{"compound": "Ni₃Si", "space_group": "Pm3̄m", "system": "L1_2 structure, uniaxial tension along [100], all other stress components relaxed", "method": "r²SCAN", "remark": "not checked against measurements; run without spin, though a magnetic state lies lower at the highest stress; in r2SCAN an instability sets in before the peak", "ε_eng at peak tensile stress [%]": 30}
{"compound": "(2×1)-reconstructed Si(100) surface with one Si–OH and one Si–H per dimer, all Si–OH on the same side of the row", "system": "surface Si atom (bonded to O and 2 Si, and to O of the adsorbate; 1.5 Å below the adsorbate-free surface's top heavy atom) beside reacted COS (inserted into a surface Si-Si bond), coverage 0.85 × 10¹⁴ cm⁻²", "method": "r²SCAN ΔSCF on r²SCAN+rVV10 geometries", "remark": "its lab check passed, but had no case like this; the surface is metastable, as it has a lower form; other products may be lower", "Si 2p3/2 binding energy (referenced to the vacuum level of the adsorbate-free surface, calibrated to one measured line) [eV]": 105.42, "E_B(Si 2p3/2) − E_B(substrate Si 2p3/2) [eV]": 1.85, "Si 2p3/2 initial-state shift vs. the substrate line [eV]": 1.13, "Si 2p3/2 XPS shift due to final-state effects, measured from the substrate's own peak [eV]": 0.72}
{"compound": "polar orthorhombic (Pca21) Hf0.5Zr0.5O2 with Sc on 3.12% of the cation sites and F on 1.56% of the anion sites", "system": "stress-free, one quasi-random Zr16Hf15ScO63F cell, uniform polarization reversal with oxygen crossing the cation planes, through Pbcm", "method": "r²SCAN+rVV10", "remark": "this method missed its lab check; real films switch at far lower fields", "E_c (intrinsic, max. path slope, forward) [MV/cm]": 15.2, "intrinsic coercive field for backward switching, from the steepest slope of the energy path [MV/cm]": 15.2}
{"compound": "wurtzite GaN", "space_group": "P63mc", "system": "Pb on Ga's site, charge 0, spin 1/2, about C3v symmetry, nucleus: N with 3 Ga at 1.92 Å and 1 Pb at 2.25 Å, with the most spin", "method": "HSE06", "a_iso(¹⁴N) [MHz]": 58.4, "¹⁴N dipolar HFCC A_dip (A∥ = A_iso + 2A_dip) [MHz]": 9.98, "e²Qq/h (¹⁴N) [MHz]": -0.06, "Voronoi spin population of the atom [electrons]": 0.192, "atomic s spin population ρ_s (PAW sphere) [electrons]": 0.021, "net p-electron spin within the atom's projector augmented-wave sphere [electrons]": 0.134}
{"compound": "amorphous In-Zn oxide (In:Zn = 2:1)", "system": "In atom (bonded to 5 O at 2.11 to 2.17 Å), defect-free, quenched sample 7", "method": "LAK on r²SCAN geometries", "remark": "such values missed their lab check, which had only other elements; a learned potential made the glass", "¹¹⁵In quadrupolar coupling constant C_Q [MHz]": 179}
{"compound": "BP:Te (F-43m, [Te] = 1.3×10²¹ cm⁻³, 3.12% of the P sublattice)", "system": "regularly spaced neutral dopants, constrained to the pristine r2SCAN cell, no SO coupling", "method": "HSE06 on r²SCAN geometries", "remark": "this method missed its lab check", "Fermi level position with respect to the valence band edge (E_F − E_v) [eV]": 2.189, "conduction-electron optical mass m_opt [m_0]": 0.411, "bare plasma frequency ω_p [eV]": 2.12}
{"compound": "Ge–Si oxidation reaction between HO₂⁻ and the GeH₂(SiH₃)–SiH₃ molecular cluster model of SiGe in aqueous solution", "system": "1 M etchant, +4 explicit H2O, multi-step oxidation", "method": "LC-ωPBE-D3(BJ)/SMD//B3LYP-D4", "remark": "this method missed its lab check; the change with temperature is unreliable; ωB97M-V's barriers for Ge and SiGe are far above those from measured etch rates", "log10 of the reaction rate per bond in 1/s from the Eyring equation at 80 °C with 1 M etchant": 0.5}
{"compound": "CHCHCHCCHCH(a) → CHCHCCHCCH(a) + H(a) on the Rh(100) facet", "method": "harmonic transition-state theory on RPBE//rev-vdW-DF2", "200 °C forward rate constant, log10(k/s⁻¹)": 6.9, "300 °C forward rate constant, log10(k/s⁻¹)": 8.0, "400 °C forward rate constant, log10(k/s⁻¹)": 8.7, "log10 of the reverse rate coefficient in s⁻¹ per surface site at 300 °C, for unit coverages of the reacting species": 5.4}
{"compound": "β-Si₃N₄(0001) with surface densities of 6.0 nm⁻² for NH₂ and 6.0 nm⁻² for NH", "system": "band of the rock of NH2 bonded to two Si (one mode per cell) at the reacting site after the step N-MoF5* + NH3 → N-MoF4(NH2)* + HF (earlier: MoF6 binds at N-H and loses F as HF; one surface proton had also moved), supercell cross-section 1.5 nm²", "method": "rev-vdW-DF2", "remark": "not checked against measurements; the product may have lower forms; less sure, as it couples to atoms that were held", "integrated IR absorption intensity per cell, polarised along the surface normal [km/mol]": 5.9}
{"compound": "hydroxylated α-cristobalite SiO₂(101) (single silanols, 4.9 OH/nm²)", "system": "O atom (in C2H6ClO3Si; bonded to O and C; accepting an H bond from O) of the adsorbed product of the step O-SiMe2Cl* + O3 → O-SiMeCl(OOOMe)* (earlier: SiMe2Cl2 binds at O-H and loses Cl as HCl), coverage 0.61 × 10¹⁴ cm⁻²", "method": "HSE06 ΔSCF on r²SCAN+rVV10 geometries", "remark": "its lab check passed, but had no case like this; the product may have lower forms; less sure, as electrons probably drifted into a level that the hole pulls down", "O 1s binding energy (referenced to the vacuum level of the adsorbate-free surface, calibrated to one measured line) [eV]": 540.10, "E_B(O 1s) − E_B(substrate O 1s) [eV]": 2.15}
{"compound": "Me-amd(ads) + O(ads) → CH₃NC(CH₃)NCH₂(ads) + OH(ads) on Co(0001)", "system": "Me-amd: N,N'-dimethylacetamidinate", "method": "harmonic transition-state theory on r²SCAN+rVV10//rev-vdW-DF2", "remark": "the same calculation in rev-vdW-DF2 missed its lab check on barriers", "log10(k_f/s⁻¹) at 200 °C, per site at unit coverages": 1.5, "log10(k_f/s⁻¹) at 300 °C, per site at unit coverages": 3.5, "log10(k_f/s⁻¹) at 400 °C, per site at unit coverages": 5.0, "log10 of the reverse rate coefficient in s⁻¹ per surface site at 300 °C, for unit coverages of the reacting species": 4.9}
{"compound": "cubic In₂O₃ (space group Ia-3) in which F replaces 1.04% of the O atoms (4.8×10²⁰ cm⁻³)", "system": "regularly spaced neutral dopants, constrained to the pristine r2SCAN cell, no SO coupling", "method": "r²SCAN", "remark": "not checked against measurements", "n/N_D": 1}
{"compound": "β-Ga₂O₃", "space_group": "C2/m", "system": "Cl_O-Zn_Ga complex, minimum-energy configuration at every charge state", "method": "HSEsol", "remark": "the supercell may bias an open shell's anisotropy; not checked against measurements", "slope of defect formation energy vs. (001) biaxial tensile strain, charge state +1, Fermi level at VBM [meV/%]": -233, "linear coefficient of E_f(ε) for uniaxial stress in the [100] direction, ε > 0 in tension, charge state +1, ε_F at the VBM [meV/%]": -67}
{"compound": "4H-SiC", "system": "V_C-Hᵢ complex, h configuration on the C sublattice, M(q = +2) = 1 μ_B, M(q = +1) = 0 μ_B, with the q = +1 state metastable", "method": "r²SCAN", "remark": "one charge is never the lowest (negative U); this method missed its lab check", "(2+/1+) charge transition level above the VBM [eV]": 0.49, "(2+/1+) charge transition level below the CBM [eV]": 2.11}
{"compound": "a-InGaO (In:Ga = 1:1)", "system": "In atom (bonded to 5 O; 3.43 Å from the defect) at an O vacancy (charge +2; the missing O was bonded to 1 In and 2 Ga; nearest metals Ga at 1.9 Å, Ga at 2.1 Å, In at 2.4 Å, In at 3.4 Å and In at 3.6 Å)", "method": "HSE06 on r²SCAN geometries", "remark": "such values missed their lab check, which had only other elements; a learned potential made the glass", "¹¹⁵In quadrupolar coupling constant C_Q [MHz]": -188}
{"compound": "[Au(SO₄)(H₂O)]⁻ = [Au(SO₄)(OH)]²⁻ + H⁺ (aqueous)", "system": "ligand, in any protonation state: sulfate", "method": "ωB97M-V/SMD//B3LYP-D4 with 12 explicit outer waters plus a DLPNO-CCSD(T) correction found without them", "remark": "the same calculation in ωB97M-V/SMD missed its lab check; the method's mean absolute error on like measurements is 1.9 log units", "−log K_a at 25 °C": 10.0}
{"compound": "Ta₂N", "space_group": "P3̄m1", "system": "suspended 0.58 nm diameter [21̄1̄0]-oriented nanowire, 6 atoms per unit cell, composition Ta₄N₂", "method": "r²SCAN", "fraction of bulk bonds broken in the ideal cut (bond cutoff 2.61 Å) [%]": 17, "share of atoms with fewer nearest neighbours than in the bulk (ideal cut) [%]": 67}
{"compound": "(111) face of bare gold", "system": "ordered monolayer of the phosphonic acid C11H23O3P (R-PO(OH)2 → RPO3H* + ½ H2, R = undec-10-enyl), Γ = 3.92 molecules nm⁻², 2/cell", "method": "rev-vdW-DF2", "remark": "not checked against measurements; without the herringbone reconstruction", "reaction energy per molecule relative to the uncoated surface and gas-phase molecules (negative = favorable) [eV]": -1.18, "monolayer formation energy per unit area from the uncoated surface and the gas (negative if favourable) [eV/nm²]": -4.6, "bare-substrate work function [eV]": 5.49}
{"compound": "decomposition of Si₃H₈* into SiH₃SiH₂SiH₂* and H* over Si-terminated C54 TiSi₂(111) with N(CH₃)₂ preadsorbed at 3.7 × 10¹⁴ cm⁻²", "system": "cell cross-section 1.36 nm^2", "method": "harmonic transition-state theory on optB88-vdW//rev-vdW-DF2", "remark": "the same calculation in rev-vdW-DF2 missed its lab check on clean surfaces' barriers; the layer rearranges into a higher form than its reference, and a lower one may exist; an adsorbed state may be short-lived; the surface itself rearranges", "log10 of the reverse rate coefficient in s⁻¹ per surface site at 300 °C, for unit coverages of the reacting species": 2.3}
{"compound": "reaction Sc(Me-amd)Cp2(g) + 25/4 [AlH(CH3)2]2(g) → Al3Sc(s) + 2 AlCp(g) + 15/2 Al(CH3)3(g) + C2H4(g) + 2 HCN(g) + 13/2 H2(g) + 5/2 CH4(g)", "system": "Me-amd: N,N'-dimethylacetamidinate", "method": "rev-vdW-DF2", "remark": "this method missed its lab check, putting depositions too far uphill", "electronic energy change of the reaction, ΔE [eV]": 10.22, "reaction Gibbs energy at 200 °C with all gaseous species at partial pressures of 1 bar [eV]": -0.08, "reaction Gibbs energy at 300 °C with all gaseous species at partial pressures of 1 bar [eV]": -2.02, "reaction Gibbs energy at 400 °C with all gaseous species at partial pressures of 1 bar [eV]": -3.96}
{"compound": "amorphous oxide with a metal composition of In:Ga:Zn = 5:1:6", "system": "Zn atom (bonded to 5 O; 3.66 Å from the defect) at an O vacancy holding one H (charge +1; as H on metal; the missing O was bonded to 2 In and 2 Zn; nearest metals In at 1.8 Å, In at 2.1 Å, Zn at 2.4 Å, Zn at 2.7 Å and Zn at 2.9 Å)", "method": "HSE06 on r²SCAN geometries", "remark": "such values missed their lab check; a learned potential made the glass; includes a lasting rearrangement of the glass", "⁶⁷Zn NMR quadrupolar coupling parameter C_Q [MHz]": -12.8}
{"compound": "reaction 1/2 [RuF5]2(g) + 7/4 Si2H6(g) → RuSi(s) + 5/2 SiH2F2(g) + 11/4 H2(g)", "method": "ωB97M-V with measured sublimation enthalpies and rev-vdW-DF2's formation energy of the solid", "remark": "this method missed its lab check", "change in enthalpy on reaction, ΔH, at 298 K [eV]": -12.89}
{"compound": "monoclinic ZrO₂", "system": "Li_Zr, charge -2, spin 1/2, about C1 symmetry, nucleus: Zr with 7 O at 2.05 to 2.27 Å, 4.77 Å from the atom with the most spin", "method": "HSE06", "remark": "this charge is never the stable one", "quadrupole interaction constant eQV_zz/h for zirconium-91 [MHz]": -25.7, "η_Q": 0.40, "Voronoi spin population of the atom [electrons]": 0.001}
{"compound": "amorphous-phase In₂O₃", "system": "H on metal at interstitial H (charge -1)", "method": "HSE06 on r²SCAN geometries", "remark": "such values missed their lab check, which had only other elements; a learned potential made the glass; some sites aren't minima in HSE06; some sites include a lasting rearrangement of the glass; most sites probably have a lower form", "²H C_Q magnitude (mean of 28 sites) [MHz]": 0.050, "min abs(C_Q) for ²H over 28 sites [MHz]": 0.020, "largest ²H NMR quadrupolar coupling magnitude C_Q in a set of 28 sites [MHz]": 0.086, "variability (1 SD) in the magnitude of the ²H QCC (C_Q) across 28 sites [MHz]": 0.017, "mean absolute value of C_Q(H-2) over the 3 sites bonded to 1 In [MHz]": 0.045, "mean absolute value of C_Q(H-2) over the 22 sites bonded to 2 In [MHz]": 0.053}
{"compound": "the reaction AlH(CH3)2* → AlH(CH3)* + CH3* on Al/Rh-terminated RhAl(110) precovered with 7.9 CH3 per nm²", "system": "1.01 nm² cell", "method": "RPBE//rev-vdW-DF2", "remark": "the surface itself rearranges; the layer rearranges into a higher form than its reference, and a lower one may exist; it binds differently on the clean surface; the clean surface's value is doubtful", "change in transition-state energy from the clean surface, with both energies relative to the gas [eV]": 3.79}
{"compound": "Cu substituting for Si at the (111) twin boundary in MnP-type NiSi", "system": "0.88 solute atoms per nm²", "method": "RPBE", "remark": "not checked against measurements; the solute's site lies off the boundary plane", "lowest segregation energy relative to the same kind of site in bulk NiSi (negative if bound) [eV]": 0.05}
{"compound": "aqueous cleavage of the Si-O bond of Si(OH)3-OSO2OH (a cluster model of SiO2 in sulfuric acid) by HO2⁻ (keeping its O-O bond)", "system": "associative pathway, 3 additional explicit waters, etchant concentration 1 mol/L", "method": "ωB97M-V/SMD//B3LYP-D4", "remark": "this method missed its lab check", "E_elec(PC) rel. to isolated reactants [kJ mol⁻¹]": -193.7}
{"compound": "a-InGaO (In:Ga = 2:1)", "system": "In atom (bonded to 6 O at 2.13 to 2.37 Å), undefected host, quenched structure no. 5", "method": "LAK on r²SCAN geometries", "remark": "such values missed their lab check, which had only other elements; a learned potential made the glass", "¹¹⁵In quadrupolar coupling constant C_Q [MHz]": 220}
{"compound": "cubic ZnS", "system": "P_S, total spin moment of 1 μB in the +2 charge state and 0 μB in the +1 charge state", "method": "r²SCAN", "remark": "one charge is never the lowest (negative U); the spin is unsure; one charge would lose its carrier to a band; this method missed its lab check", "(2+/1+) charge transition level above the VBM [eV]": -0.34, "(2+/1+) charge transition level below the CBM [eV]": 3.05}
{"compound": "SiMe3(NMe2) adsorbed on fluorinated α-Al2O3(1-102), with 8.2 terminal F and 8.2 bridging F per nm²", "system": "non-dissociative adsorption, θ = 0.82 nm⁻²", "method": "HSE06-D3//r²SCAN+rVV10", "remark": "not checked against measurements; the surface is metastable, as it has a lower form; a bond of the surface opens", "adsorption energy (negative if bound) [eV]": -2.24}
{"compound": "amorphous oxide with a metal composition of In:Ga:Zn = 1:4:1", "system": "O atom (bonded to 2 In and 1 Ga; 3.39 Å from the defect) at an O vacancy with one H 3.1 Å away (charge -1; as H on metal; the missing O was bonded to 3 Ga; the metals nearest to the vacant site are Ga at 1.6 Å, Ga at 2.3 Å, Ga at 2.6 Å, Ga at 3.0 Å and Zn at 3.2 Å)", "method": "HSE06 on r²SCAN geometries", "remark": "such values missed their lab check; a learned potential made the glass; it may ionize in a larger cell; metals trap two of the electrons, and in HSE06 such forms are almost never as stable as charge +1; includes a lasting rearrangement of the glass", "C_Q(¹⁷O) [MHz]": 6.05}
{"compound": "zinc blende Al0.67Sc0.33N with P on 2.08% of the anion sites", "system": "stress-free, one quasi-random Al32Sc16PN47 cell", "method": "r²SCAN", "remark": "not checked against measurements", "relative energy (wurtzite phase = 0) [meV per formula unit]": 103.0}